With r²SCAN+rVV10, we obtain for Cl6 Ho1 Na3 (P2₁/c, monoclinic) a shear modulus of 12.2 GPa, a Young's modulus of 31.5 GPa, a Poisson ratio of 0.29, a density of 3.07 g/cm³, a hydrostatic bulk modulus of 24.8 GPa and a universal anisotropy index of 0.42.
Calculations on Am2 I3 O1 (C2/m, monoclinic) with r²SCAN+rVV10 yield a field gradient Vzz (O) of 2.16 ×10²¹ V/m², a field gradient's asymmetry (O) of 0.25, a quadrupole coupling size (O) of 1.34 MHz and a highest NQR line (O) of 0.396 MHz.
Calculations on Ge1 S6 Si2 (C2/c, monoclinic) with r²SCAN yield a gap slope with pressure of 41.0 meV/GPa, a calculated gap slope with log volume of -1.13 eV, a calculated least direct gap slope with log volume of -1.13 eV and a hydrostatic bulk modulus of 27.6 GPa.
Calculations on Ag1 Cl2 F3 Ni1 (C2/c, monoclinic) with r²SCAN+U shifted to the HSE06 gap yield a refractive index at 589 nm (at 40° from c) of 1.87, a refractive index at 589 nm (along b) of 3.04 and a refractive index at 589 nm (at 27° from a) of 3.21.
With r²SCAN, we obtain for Rh1 S1 Se2 Y4 (P2/m, monoclinic) a permittivity at 633 nm (ε1) of 6.4 and a permittivity at 633 nm (ε2) of 4.1.
With r²SCAN, we obtain for Be1 Si1 Zr1 (P6₃/mmc, hexagonal) a permittivity at 633 nm (ε1) of 4.0 and a permittivity at 633 nm (ε2) of 21.
Calculations on Na2 Ra1 S4 Sn1 (I4̄2m, tetragonal) with r²SCAN+rVV10 yield a mean Bader basin volume (Na) of 10.3 Å³, a mean Bader basin volume (Ra) of 31.9 Å³, a mean Bader basin volume (Sn) of 17.7 Å³ and a mean Bader basin volume (S) of 36.4 Å³.
With r²SCAN, we obtain for In3 Pt12 Ti1 (P4/mmm, tetragonal) a shear modulus of 76.7 GPa, a Young's modulus of 207 GPa, a Poisson ratio of 0.35, a density of 17.9 g/cm³, a hydrostatic bulk modulus of 227 GPa and a universal anisotropy index of 0.25.
With HSE06, we obtain for Mo2 O5 (Pmmn, orthorhombic) a calculated band gap of 1.58 eV.
With HSE06, we obtain for TlCuCoCl4 (I-4) a calculated band gap of 2.91 eV.
With r²SCAN, we obtain for Al1 Cu1 Ge2 Sr1 (I4̄m2, tetragonal) a states at the Fermi level of 0.30 per eV per atom.
Calculations on As1 Ga3 Se1 Te2 (Cm, monoclinic) with r²SCAN+rVV10 yield a bulk over shear modulus of 1.55, a longitudinal sound speed of 3.81 km/s, a transverse sound speed of 2.24 km/s, a mean sound speed of 2.49 km/s, a Debye temperature of 247 K and a minimum lattice thermal conductivity of 0.51 W/(m K).
With r²SCAN, we obtain for B4 Ba1 Ru4 (P4₂/n, tetragonal) an interband ε2 (0.5 eV) of 44, an interband ε2 (0.75 eV) of 31, an interband ε2 (1 eV) of 27, an interband ε2 (1.25 eV) of 26, an interband ε2 (1.5 eV) of 23 and an interband ε2 (2 eV) of 21.
With r²SCAN+rVV10, we obtain for Br6 Li1 Sb1 (C2/m, monoclinic) a formation energy of -0.73 eV per atom.
Calculations on Zn2(O2)F4 (C2/m) with r²SCAN+rVV10 yield a mean Bader basin volume (Zn) of 8.9 Å³, a mean Bader basin volume (O) of 15.0 Å³ and a mean Bader basin volume (F) of 13.2 Å³.
Calculations on TiCoNiSn (F-43m) with r²SCAN yield a formation energy of -0.35 eV per atom.
With r²SCAN, we obtain for Fe1 Ru1 Y1 (Imma, orthorhombic) a width of hyperbolic range of 0.00 eV and a mean interband ε2 from 800 to 2500 nm of 44.
Calculations on Ba1 O6 Sn1 Te1 (P312, trigonal) with r²SCAN yield an electron density of states mass of 0.47 m_e, an effective density of conduction states at 300 K of 8.1e+18 per cm³, a distance to the next conduction band of 2.86 eV, a hole mass of 5.5 m_e, a hole density of states mass of 18 m_e and an effective density of valence states at 300 K of 1.9e+21 per cm³.
Calculations on Bi1 Sb9 (Cm, monoclinic) with r²SCAN+rVV10 yield a formation energy of 0.00 eV per atom.
With r²SCAN+U, we obtain for Bi1 Cr1 Mg1 O5 (P2₁/c, monoclinic) a mean electron effective mass of 7.30 electron masses.
With r²SCAN+rVV10, we obtain for Cl1 Na3 (P4/mmm, tetragonal) a unscreened plasma energy of free electrons of 3.93 eV, a least unscreened plasma energy over polarisations of 1.43 eV, a lowest plasmon of 3.56 eV, an interband onset of 0.73 eV, a width of clear window above plasmon of 4.89 eV and a plasmonic quality −ε1/ε2 at 633 nm of 0.61.
Calculations on Dy5S7 (C2/m) with r²SCAN yield a formation energy of -2.40 eV per atom.
Calculations on Au4 Sn3 Zn2 (C2/m, monoclinic) with r²SCAN yield a states at the Fermi level per eV per atom of its element (Au 5d) of 0.079, a states at the Fermi level per eV per atom of its element (Zn 3d) of 0.007, a states at the Fermi level per eV per atom of its element (Sn 5s) of 0.081 and a states at the Fermi level per eV per atom of its element (Sn 5p) of 0.50.
Calculations on Al3 Au1 Zr12 (P4/mmm, tetragonal) with r²SCAN yield a colour CIELAB (L*) of 80, a colour CIELAB (a*) of 0.00, a colour CIELAB (b*) of 1 and a colour CIELAB (C*) of 1.
With r²SCAN, we obtain for Cu2 Ga1 Se3 (Imm2, orthorhombic) (remark: metallic, and in good metals electrons carry most of the heat) a bulk over shear modulus of 2.84, a longitudinal sound speed of 4.31 km/s, a transverse sound speed of 2.11 km/s, a mean sound speed of 2.37 km/s, a Debye temperature of 255 K and a minimum lattice thermal conductivity of 0.62 W/(m K).
With HSE06, we obtain for Cl4 F6 Ir1 (P2₁/c, monoclinic) a calculated band gap of 0.21 eV.
Calculations on Bi3 Pt1 Te1 (P2₁/m, monoclinic) with r²SCAN+rVV10 yield a colour CIELAB (L*) of 82, a colour CIELAB (a*) of 3, a colour CIELAB (b*) of -2 and a colour CIELAB (C*) of 4.
With r²SCAN+rVV10, we obtain for Se3 Te1 W2 (P6̄m2, hexagonal) an electron mass (in the ab plane) of 0.35 m_e and an electron mass (along c) of 4.0 m_e.
Calculations on La2PdSn8 (P4/mmm) with r²SCAN yield a states at the Fermi level of 0.57 per eV per atom.
With r²SCAN+U, we obtain for Sr3CaCoO6 (R-3c) a nearest neighbours (Co–O) of 1.94 Å, a nearest neighbours (Ca–O) of 2.30 Å and a nearest neighbours (Sr–O) of 2.56 Å.
Calculations on Sr2AlGe2 (C2/m) with r²SCAN yield a mean Bader basin volume (Sr) of 21.1 Å³, a mean Bader basin volume (Al) of 19.5 Å³ and a mean Bader basin volume (Ge) of 37.0 Å³.
Calculations on Al2 La1 Rh2 (I4/mmm, tetragonal) with r²SCAN yield a permittivity at 633 nm (ε1) of -1.0 and a permittivity at 633 nm (ε2) of 17.